Calculated properties

DFT-HSE06 gives a V_Ge center in the near-interface region of SiO2-on-Si0.75Ge0.25(110) with Si0.75Ge0.25 strained in plane to Si (8.7 Å deep in Si0.75Ge0.25 from interface 1, site coordinated by 2 Ge and 2 Si) (remark: one site in one model; this method missed its lab check) a vertical level above valence band of Si0.75Ge0.25 (charge 0 to -1) of 0.70 eV, a relaxation energy after the vertical transition (charge 0 to -1) of 0.22 eV, a vertical level above valence band of Si0.75Ge0.25 (charge -1 to 0) of 0.27 eV, a relaxation energy after the vertical transition (charge -1 to 0) of 0.22 eV and a mass-weighted displacement ΔQ between the charge states (0/-1) of 4.3 amu^½ Å. DFT-HSE06 predicts that a Ge vacancy near the interface of pseudomorphic Si on Si0.75Ge0.25(001) (2.1 Å into the Si0.75Ge0.25 from interface 1, at a site bonded to 4 Si) (remark: one site in one model; a nearby site is lower; a lower state of another sort isn't counted; this method missed its lab check) has a vertical level above valence band of Si0.75Ge0.25 (charge 0 to -1) of 0.66 eV, a relaxation energy after the vertical transition (charge 0 to -1) of 0.19 eV, a vertical level above valence band of Si0.75Ge0.25 (charge -1 to 0) of 0.36 eV, a relaxation energy after the vertical transition (charge -1 to 0) of 0.11 eV and a mass-weighted displacement ΔQ between the charge states (0/-1) of 3.3 amu^½ Å.